Simulation summary

free pair of neutral scandium and cesium atoms, lowest electronic state found; scalar-relativistic r2SCAN; HOMO eigenvalue at an interatomic distance of 0.25 Å -5.01 eV; HOMO eigenvalue at an interatomic distance of 0.3 Å -4.99 eV; HOMO eigenvalue at an interatomic distance of 0.35 Å -5.02 eV; HOMO eigenvalue at an interatomic distance of 0.4 Å -5.18 eV; HOMO eigenvalue at an interatomic distance of 0.45 Å -3.56 eV; HOMO eigenvalue at an interatomic distance of 0.5 Å -2.96 eV
free pair of neutral antimony and mercury atoms, lowest electronic state found; scalar-relativistic r2SCAN; HOMO eigenvalue at an interatomic distance of 0.4 Å -3.94 eV; HOMO eigenvalue at an interatomic distance of 0.45 Å -2.88 eV; HOMO eigenvalue at an interatomic distance of 0.5 Å -2.65 eV; HOMO eigenvalue at an interatomic distance of 0.6 Å -2.85 eV; HOMO eigenvalue at an interatomic distance of 0.7 Å -2.37 eV; HOMO eigenvalue at an interatomic distance of 0.8 Å -1.73 eV
free pair of neutral chlorine and scandium atoms, lowest electronic state found; scalar-relativistic r2SCAN; HOMO eigenvalue at an interatomic distance of 1.6 Å -3.71 eV; HOMO eigenvalue at an interatomic distance of 1.8 Å -3.89 eV; HOMO eigenvalue at an interatomic distance of 2 Å -2.97 eV
an isolated pair of neutral Hf and Os atoms, lowest electronic state found; scalar-relativistic r2SCAN; HOMO eigenvalue at an interatomic distance of 1 Å -3.21 eV; HOMO eigenvalue at an interatomic distance of 1.1 Å -3.26 eV; HOMO eigenvalue at an interatomic distance of 1.2 Å -3.34 eV; HOMO eigenvalue at an interatomic distance of 1.3 Å -3.47 eV; HOMO eigenvalue at an interatomic distance of 1.4 Å -3.66 eV; HOMO eigenvalue at an interatomic distance of 1.5 Å -3.88 eV
free pair of neutral sulfur and scandium atoms, lowest electronic state found; scalar-relativistic r2SCAN; HOMO eigenvalue at an interatomic distance of 0.45 Å -2.31 eV; HOMO eigenvalue at an interatomic distance of 0.5 Å -2.75 eV; HOMO eigenvalue at an interatomic distance of 0.6 Å -4.50 eV; HOMO eigenvalue at an interatomic distance of 0.7 Å -5.15 eV; HOMO eigenvalue at an interatomic distance of 0.8 Å -3.77 eV; HOMO eigenvalue at an interatomic distance of 0.9 Å -3.34 eV
free pair of neutral magnesium and antimony atoms, lowest electronic state found; scalar-relativistic r2SCAN; HOMO eigenvalue at an interatomic distance of 1.2 Å -5.85 eV; HOMO eigenvalue at an interatomic distance of 1.3 Å -5.67 eV; HOMO eigenvalue at an interatomic distance of 1.4 Å -5.49 eV; HOMO eigenvalue at an interatomic distance of 1.5 Å -5.30 eV; HOMO eigenvalue at an interatomic distance of 1.6 Å -5.35 eV; HOMO eigenvalue at an interatomic distance of 1.8 Å -4.93 eV
free pair of neutral titanium and palladium atoms, lowest electronic state found; scalar-relativistic r2SCAN; HOMO eigenvalue at an interatomic distance of 0.25 Å -4.24 eV; HOMO eigenvalue at an interatomic distance of 0.3 Å -7.34 eV; HOMO eigenvalue at an interatomic distance of 0.35 Å -6.47 eV; HOMO eigenvalue at an interatomic distance of 0.4 Å -5.21 eV; HOMO eigenvalue at an interatomic distance of 0.45 Å -2.34 eV; HOMO eigenvalue at an interatomic distance of 0.5 Å -2.70 eV
free pair of neutral rubidium and technetium atoms, lowest electronic state found; scalar-relativistic r2SCAN (remark: the basis may hold a barely bound electron too tightly); HOMO eigenvalue at an interatomic distance of 0.35 Å -0.48 eV
free pair of neutral strontium and platinum atoms, lowest electronic state found; scalar-relativistic r2SCAN; HOMO eigenvalue at an interatomic distance of 0.35 Å -4.53 eV; HOMO eigenvalue at an interatomic distance of 0.4 Å -1.91 eV; HOMO eigenvalue at an interatomic distance of 0.45 Å -1.66 eV; HOMO eigenvalue at an interatomic distance of 0.5 Å -2.77 eV; HOMO eigenvalue at an interatomic distance of 0.6 Å -2.58 eV; HOMO eigenvalue at an interatomic distance of 0.7 Å -2.26 eV
an isolated pair of neutral In atoms, lowest electronic state found; scalar-relativistic r2SCAN; HOMO eigenvalue at an interatomic distance of 0.35 Å -5.00 eV; HOMO eigenvalue at an interatomic distance of 0.4 Å -4.97 eV; HOMO eigenvalue at an interatomic distance of 0.45 Å -5.40 eV; HOMO eigenvalue at an interatomic distance of 0.5 Å -6.19 eV; HOMO eigenvalue at an interatomic distance of 0.6 Å -4.44 eV; HOMO eigenvalue at an interatomic distance of 0.7 Å -4.16 eV
an isolated pair of neutral Ni and Sr atoms, lowest electronic state found; scalar-relativistic r2SCAN; HOMO eigenvalue at an interatomic distance of 0.25 Å -3.69 eV; HOMO eigenvalue at an interatomic distance of 0.3 Å -4.37 eV; HOMO eigenvalue at an interatomic distance of 0.35 Å -5.10 eV; HOMO eigenvalue at an interatomic distance of 0.4 Å -5.32 eV; HOMO eigenvalue at an interatomic distance of 0.45 Å -3.76 eV; HOMO eigenvalue at an interatomic distance of 0.5 Å -3.86 eV
free pair of neutral helium and zirconium atoms, lowest electronic state found; scalar-relativistic r2SCAN; HOMO eigenvalue at an interatomic distance of 0.3 Å -4.37 eV; HOMO eigenvalue at an interatomic distance of 0.35 Å -4.02 eV; HOMO eigenvalue at an interatomic distance of 0.4 Å -3.56 eV; HOMO eigenvalue at an interatomic distance of 0.45 Å -3.25 eV; HOMO eigenvalue at an interatomic distance of 0.5 Å -3.02 eV; HOMO eigenvalue at an interatomic distance of 0.6 Å -2.74 eV